C [Fd-3m], Pt on C's site, charge +1, spin 1/2, about C3v symmetry, nucleus: Pt with 7 C at 1.86 to 2.52 Å, part of the defect, 1.86 Å from the atom with the most spin
functional: DD-PBE0 on HSE06 geometries
remark: transition-metal guests' couplings missed their lab check; the orbital term is left out, and may be large
axial hyperfine parameter b for platinum-195 (defined by A∥ = a + 2b): 582 MHz